Calculated properties

At the MACE-MPA-0 (machine-learned potential) level, SiO2 (P6222) shows a relative energy vs. the P213 polymorph of 8.90 meV/atom.